Simulation summary

detailed balance with unit sticking on optB88-vdW//rev-vdW-DF2 predicts that Zr(CH3)2Cp2 adsorbed on Al-terminated D023-ZrAl3(110) (remark: the same calculation in rev-vdW-DF2 missed its lab check on binding energies) has a log10 of the desorption rate constant in s⁻¹ at 200 °C of 10.1, a log10 of the desorption rate constant in s⁻¹ at 300 °C of 11.5 and a log10 of the desorption rate constant in s⁻¹ at 400 °C of 12.4.

detailed balance with unit sticking on r2SCAN+rVV10//rev-vdW-DF2 gives AlH2Cp adsorbed on Al/Cu-terminated θ-CuAl2(101) (remark: the same calculation in rev-vdW-DF2 missed its lab check on binding energies) a log10 of the desorption rate constant in s⁻¹ at 200 °C of -1.3, a log10 of the desorption rate constant in s⁻¹ at 300 °C of 2.0 and a log10 of the desorption rate constant in s⁻¹ at 400 °C of 4.2.

detailed balance with unit sticking on r2SCAN+rVV10//rev-vdW-DF2 predicts that AlH₂(CH₂CHCH₂)(ads) on NiAl(100) with Al termination (remark: the same calculation in rev-vdW-DF2 missed its lab check on binding energies; some starts fell apart, so it may be short-lived) has a log10 of the desorption rate constant in s⁻¹ at 200 °C of -18.8, a log10 of the desorption rate constant in s⁻¹ at 300 °C of -12.2 and a log10 of the desorption rate constant in s⁻¹ at 400 °C of -7.6.

detailed balance with unit sticking on optB88-vdW//rev-vdW-DF2 gives CH3CH(CH3)NCCH2 adsorbed on Ni/Si-terminated NiSi(010) (axes b < a < c) (remark: the same calculation in rev-vdW-DF2 missed its lab check on binding energies) a log10 of the desorption rate constant in s⁻¹ at 200 °C of -10.8, a log10 of the desorption rate constant in s⁻¹ at 300 °C of -5.6 and a log10 of the desorption rate constant in s⁻¹ at 400 °C of -1.9.

detailed balance with unit sticking on RPBE//rev-vdW-DF2 predicts that CH₂CHCHCH₂(ads) on Ni₂Al₃(101̄1) with Al termination (remark: the same calculation in rev-vdW-DF2 missed its lab check on binding energies) has a log10 of the desorption rate constant in s⁻¹ at 200 °C of 0.6, a log10 of the desorption rate constant in s⁻¹ at 300 °C of 3.6 and a log10 of the desorption rate constant in s⁻¹ at 400 °C of 5.7.

detailed balance with unit sticking on r2SCAN+rVV10//rev-vdW-DF2 predicts that PtF₂(ads) on Pt(111) (remark: the same calculation in rev-vdW-DF2 missed its lab check on binding energies) has a log10 of the desorption rate constant in s⁻¹ at 200 °C of -16.2, a log10 of the desorption rate constant in s⁻¹ at 300 °C of -10.6 and a log10 of the desorption rate constant in s⁻¹ at 400 °C of -6.6.

detailed balance with unit sticking on rev-vdW-DF2 gives CH3C(CH2)CH3 adsorbed on Al/Cu-terminated η2-CuAl(001) (axes b < c < a) (remark: this method missed its lab check on binding energies) a log10 of the desorption rate constant in s⁻¹ at 200 °C of 6.0, a log10 of the desorption rate constant in s⁻¹ at 300 °C of 8.0 and a log10 of the desorption rate constant in s⁻¹ at 400 °C of 9.4.

detailed balance with unit sticking on optB88-vdW//rev-vdW-DF2 gives Al/Ru-terminated RuAl(110) with adsorbed CH₃CHO (remark: the same calculation in rev-vdW-DF2 missed its lab check on binding energies) a log10 of the desorption rate constant in s⁻¹ at 200 °C of 2.2, a log10 of the desorption rate constant in s⁻¹ at 300 °C of 4.9 and a log10 of the desorption rate constant in s⁻¹ at 400 °C of 6.8.